DFT results

## VTaC2 (#174), under 10 GPa pressure
DFT (PBEsol) results
change in cell volume: -3.635 %

## LiMo3S6 (#164), under 4.5 GPa pressure
PBE+D3(BJ) results
change in cell volume: -5.796 %

## Pb2HfTiO6 (#123), under 3 GPa pressure
DFT (PBEsol) results
change in cell volume: -1.564 %

## BaSrHf2O6 (P4/mmm), at 10 GPa
DFT (PBE) results
change in cell volume: -5.452 %

## hexagonal Na3Sb (P63/mmc), at 6 GPa
r2SCAN meta-GGA results
change in cell volume: -17.22 %

## PbAl2HfO6 (#121), under 5 GPa pressure
DFT (PBEsol) results
change in cell volume: -2.382 %

## LiInPCl (R3m), at 8 GPa
PBE+D3(BJ) results
change in cell volume: -19.57 %

## MgGeSn4O6 (#99), under 4.5 GPa pressure
rev-vdW-DF2 results
change in cell volume: -10.80 %